Within scalar-relativistic r²SCAN, an isolated pair of neutral Rb and Y atoms (lowest electronic state found, spin-unrestricted) is found to have an expectation value of S² (1.3 Å apart) of 1.01, an expectation value of S² (1.4 Å apart) of 1.01, an expectation value of S² (1.5 Å apart) of 1.01, an expectation value of S² (1.6 Å apart) of 2.14, an expectation value of S² (1.8 Å apart) of 2.01 and an expectation value of S² (2 Å apart) of 2.04.
the Ti–Ti pair (neutral atoms, isolated) (for the lowest-energy unrestricted determinant found) was studied in scalar-relativistic r²SCAN, where its expectation value of S² (1.8 Å apart) equals 2.01.
Within scalar-relativistic r²SCAN, the sodium–yttrium neutral-atom pair in isolation (for the lowest-energy unrestricted determinant found) is found to have an expectation value of S² (3 Å apart) of 1.19.
the lead–bismuth neutral-atom pair in isolation (for the lowest-energy unrestricted determinant found) was studied in scalar-relativistic r²SCAN, where its expectation value of S² (1.6 Å apart) equals 0.76, its expectation value of S² (1.8 Å apart) equals 0.76, its expectation value of S² (2 Å apart) equals 0.76, its expectation value of S² (2.2 Å apart) equals 0.76, its expectation value of S² (2.4 Å apart) equals 0.76 and its expectation value of S² (2.6 Å apart) equals 0.77.
the carbon–tin neutral-atom pair in isolation (for the lowest-energy unrestricted determinant found) was studied in scalar-relativistic r²SCAN, where its expectation value of S² (0.15 Å apart) equals 0.00, its expectation value of S² (0.2 Å apart) equals 0.00, its expectation value of S² (0.25 Å apart) equals 0.00, its expectation value of S² (0.3 Å apart) equals 0.00, its expectation value of S² (0.35 Å apart) equals 0.00 and its expectation value of S² (0.4 Å apart) equals 0.00.
Within scalar-relativistic r²SCAN, the vanadium–bromine neutral-atom pair in isolation (for the lowest-energy unrestricted determinant found) is found to have an expectation value of S² (1.2 Å apart) of 12.01, an expectation value of S² (1.3 Å apart) of 1.00, an expectation value of S² (1.4 Å apart) of 1.00, an expectation value of S² (1.5 Å apart) of 1.00, an expectation value of S² (1.6 Å apart) of 6.02 and an expectation value of S² (1.8 Å apart) of 6.02.
Within scalar-relativistic r²SCAN, the tin–osmium neutral-atom pair in isolation (for the lowest-energy unrestricted determinant found) is found to have an expectation value of S² (0.9 Å apart) of 0.00, an expectation value of S² (1 Å apart) of 0.00, an expectation value of S² (1.1 Å apart) of 0.00, an expectation value of S² (1.2 Å apart) of 0.00, an expectation value of S² (1.3 Å apart) of 0.00 and an expectation value of S² (1.4 Å apart) of 0.00.
Within scalar-relativistic r²SCAN, the carbon–sodium neutral-atom pair in isolation (for the lowest-energy unrestricted determinant found) is found to have an expectation value of S² (0.3 Å apart) of 3.75, an expectation value of S² (0.35 Å apart) of 3.75, an expectation value of S² (0.4 Å apart) of 3.75, an expectation value of S² (0.45 Å apart) of 3.75, an expectation value of S² (0.5 Å apart) of 3.75 and an expectation value of S² (0.6 Å apart) of 3.75.
the hydrogen–germanium neutral-atom pair in isolation (for the lowest-energy unrestricted determinant found) was studied in scalar-relativistic r²SCAN, where its expectation value of S² (0.6 Å apart) equals 3.75, its expectation value of S² (0.7 Å apart) equals 0.76, its expectation value of S² (0.8 Å apart) equals 0.76, its expectation value of S² (0.9 Å apart) equals 0.76, its expectation value of S² (1 Å apart) equals 0.76 and its expectation value of S² (1.1 Å apart) equals 0.76.
Within scalar-relativistic r²SCAN, the rubidium–indium neutral-atom pair in isolation (for the lowest-energy unrestricted determinant found) is found to have an expectation value of S² (2.2 Å apart) of 2.01, an expectation value of S² (2.4 Å apart) of 2.01, an expectation value of S² (2.6 Å apart) of 2.01, an expectation value of S² (2.8 Å apart) of 2.01 and an expectation value of S² (3 Å apart) of 2.01.
Within scalar-relativistic r²SCAN, an isolated pair of neutral Ag and Ta atoms (lowest electronic state found, spin-unrestricted) is found to have an expectation value of S² (1.5 Å apart) of 6.02, an expectation value of S² (1.6 Å apart) of 6.02, an expectation value of S² (1.8 Å apart) of 6.02, an expectation value of S² (2 Å apart) of 6.02, an expectation value of S² (2.2 Å apart) of 6.02 and an expectation value of S² (2.4 Å apart) of 6.02.
the lanthanum–lutetium neutral-atom pair in isolation (for the lowest-energy unrestricted determinant found) was studied in scalar-relativistic r²SCAN, where its expectation value of S² (0.9 Å apart) equals 2.01, its expectation value of S² (1 Å apart) equals 2.01, its expectation value of S² (1.1 Å apart) equals 2.02, its expectation value of S² (1.2 Å apart) equals 2.02, its expectation value of S² (1.3 Å apart) equals 6.01 and its expectation value of S² (1.4 Å apart) equals 6.01.
Within scalar-relativistic r²SCAN, an isolated pair of neutral Pd and Pt atoms (lowest electronic state found, spin-unrestricted) is found to have an expectation value of S² (0.9 Å apart) of 2.02, an expectation value of S² (1 Å apart) of 2.02, an expectation value of S² (1.1 Å apart) of 2.02, an expectation value of S² (1.2 Å apart) of 6.01, an expectation value of S² (1.3 Å apart) of 6.01 and an expectation value of S² (1.4 Å apart) of 2.09.
the argon–lead neutral-atom pair in isolation (for the lowest-energy unrestricted determinant found) was studied in scalar-relativistic r²SCAN, where its expectation value of S² (0.3 Å apart) equals 0.00, its expectation value of S² (0.35 Å apart) equals 0.00, its expectation value of S² (0.4 Å apart) equals 0.00, its expectation value of S² (0.45 Å apart) equals 0.00, its expectation value of S² (0.5 Å apart) equals 6.01 and its expectation value of S² (0.6 Å apart) equals 6.00.
the manganese–xenon neutral-atom pair in isolation (for the lowest-energy unrestricted determinant found) was studied in scalar-relativistic r²SCAN, where its expectation value of S² (0.3 Å apart) equals 0.76, its expectation value of S² (0.35 Å apart) equals 0.76, its expectation value of S² (0.4 Å apart) equals 0.76, its expectation value of S² (0.45 Å apart) equals 0.76, its expectation value of S² (0.5 Å apart) equals 0.76 and its expectation value of S² (0.6 Å apart) equals 0.75.
Within scalar-relativistic r²SCAN, the fluorine–tantalum neutral-atom pair in isolation (for the lowest-energy unrestricted determinant found) is found to have an expectation value of S² (0.5 Å apart) of 0.00, an expectation value of S² (0.6 Å apart) of 0.00, an expectation value of S² (0.7 Å apart) of 0.00, an expectation value of S² (0.8 Å apart) of 2.00, an expectation value of S² (0.9 Å apart) of 1.00 and an expectation value of S² (1 Å apart) of 1.01.
Within scalar-relativistic r²SCAN, the oxygen–lanthanum neutral-atom pair in isolation (for the lowest-energy unrestricted determinant found) is found to have an expectation value of S² (0.6 Å apart) of 0.76, an expectation value of S² (0.7 Å apart) of 0.76, an expectation value of S² (0.8 Å apart) of 0.76, an expectation value of S² (0.9 Å apart) of 0.75, an expectation value of S² (1 Å apart) of 0.75 and an expectation value of S² (1.1 Å apart) of 0.75.
Within scalar-relativistic r²SCAN, the lithium–indium neutral-atom pair in isolation (for the lowest-energy unrestricted determinant found) is found to have an expectation value of S² (1.4 Å apart) of 2.02, an expectation value of S² (1.5 Å apart) of 2.02, an expectation value of S² (1.6 Å apart) of 2.01, an expectation value of S² (1.8 Å apart) of 2.01, an expectation value of S² (2 Å apart) of 2.01 and an expectation value of S² (2.2 Å apart) of 2.01.
an isolated pair of neutral Si and Ni atoms (lowest electronic state found, spin-unrestricted) was studied in scalar-relativistic r²SCAN, where its expectation value of S² (1.8 Å apart) equals 0.00.
the germanium–yttrium neutral-atom pair in isolation (for the lowest-energy unrestricted determinant found) was studied in scalar-relativistic r²SCAN, where its expectation value of S² (0.3 Å apart) equals 0.75, its expectation value of S² (0.35 Å apart) equals 0.76, its expectation value of S² (0.4 Å apart) equals 1.07, its expectation value of S² (0.45 Å apart) equals 0.75, its expectation value of S² (0.5 Å apart) equals 0.76 and its expectation value of S² (0.6 Å apart) equals 3.76.
the yttrium–tantalum neutral-atom pair in isolation (for the lowest-energy unrestricted determinant found) was studied in scalar-relativistic r²SCAN, where its expectation value of S² (0.8 Å apart) equals 0.00, its expectation value of S² (0.9 Å apart) equals 2.01, its expectation value of S² (1 Å apart) equals 2.01, its expectation value of S² (1.1 Å apart) equals 2.01, its expectation value of S² (1.2 Å apart) equals 2.01 and its expectation value of S² (1.3 Å apart) equals 2.01.
Within scalar-relativistic r²SCAN, the titanium–krypton neutral-atom pair in isolation (for the lowest-energy unrestricted determinant found) is found to have an expectation value of S² (0.6 Å apart) of 0.00, an expectation value of S² (0.7 Å apart) of 2.00, an expectation value of S² (0.8 Å apart) of 2.01, an expectation value of S² (0.9 Å apart) of 2.01, an expectation value of S² (1 Å apart) of 6.01 and an expectation value of S² (1.1 Å apart) of 12.01.
the silicon–technetium neutral-atom pair in isolation (for the lowest-energy unrestricted determinant found) was studied in scalar-relativistic r²SCAN, where its expectation value of S² (1.8 Å apart) equals 3.83 and its expectation value of S² (2 Å apart) equals 3.97.
the antimony–rhenium neutral-atom pair in isolation (for the lowest-energy unrestricted determinant found) was studied in scalar-relativistic r²SCAN, where its expectation value of S² (0.4 Å apart) equals 2.01, its expectation value of S² (0.45 Å apart) equals 1.15, its expectation value of S² (0.5 Å apart) equals 2.00, its expectation value of S² (0.6 Å apart) equals 0.00, its expectation value of S² (0.7 Å apart) equals 0.00 and its expectation value of S² (0.8 Å apart) equals 0.00.